Simulation summary

Sr2HgF6 (space group Immm) by DFT-PBEsol → formation energy -3.10 eV/atom
InGaAl4As6 (space group P3m1, trigonal) by PET-MAD-S 1.6 (machine-learned potential) → formation energy -0.52 eV/atom